Calculated properties

crystal & symmetry & case & theory & volume [Å3/atom] \\
\hline
PbPd₂Sc₂ & P4/mbm & biaxial ε∥ = +1.5%, (110) plane & PBEsol & 19.3 \\